r²SCAN+rVV10 gives Rh substituting for In in InSiTe3 in P-31m (1 in 6) a lattice constant a of 7.021 Å, a lattice constant c of 7.175 Å, a mean distance from the doped site to its 6 nearest neighbours of 2.725 Å and a change in volume per atom of -1.916 %.
r2SCAN meta-GGA predicts that a Cl<sub>As</sub> center (site 3 of 4) in monoclinic zinc diarsenide (1 in 16) has a lattice constant a of 9.014 Å, a lattice constant b of 7.761 Å, a lattice constant c of 8.102 Å, a mean distance from the doped site to its 4 nearest neighbours of 2.815 Å and a change in volume per atom of -0.739 %.
r2SCAN meta-GGA gives tetragonal GaPd<sub>5</sub>Y in P4/mmm, #123 a lattice constant a of 4.085 Å and a lattice constant c of 7.066 Å.
r2SCAN meta-GGA predicts that a Ge<sub>Ga</sub> center (site 1 of 3) in monoclinic AlGaAsSb in Cm, #8 (1 in 9) has a lattice constant a of 18.17 Å, a lattice constant b of 4.223 Å, a lattice constant c of 8.360 Å, a mean distance from the doped site to its 4 nearest neighbours of 2.633 Å and a change in volume per atom of 0.703 %.